Simulation summary

half-Heusler ZrPtSn
functional: PBEsol
Poisson's ratio (Hill): 0.299
longitudinal acoustic velocity (polycrystalline average): 4.770 km s⁻¹
polycrystalline transverse sound velocity: 2.555 km s⁻¹
θD from the mean sound velocity: 306.9 K

chalcopyrite AuInTe2
functional: PET-OMat-S (machine-learned potential)
lowest ω_opt(Γ) (< 0 if imaginary): 11.99 cm⁻¹

SnPbMg2SeTe3 in Pm
functional: SevenNet-l3i5 (machine-learned potential)
bulk elastic modulus: 29 GPa

MgCdZn2S4 in Cm, +2.4% biaxial strain in the (001) plane
functional: PET-OMat-S (machine-learned potential)
average volume per atom: 23 Å³ per atom